According to rev-vdW-DF2, SiH₃SiH₂SiH₂ on Si-terminated CoSi₂(111) with 0.7 iPr-DAD nm⁻² preadsorbed (1.49 nm² cell, iPr-dad: 1,4-diisopropyl-1,4-diazabutadiene) (remark: an adsorbed state may be short-lived) has a shortest Si-Co distance (adsorbate Si, surface Co) of 2.36 Å, a shortest bond from adsorbate Si to surface Si of 2.82 Å, a longest intra-adsorbate Si-H bond length of 1.52 Å and a longest Si–Si bond in the adsorbed species of 2.38 Å.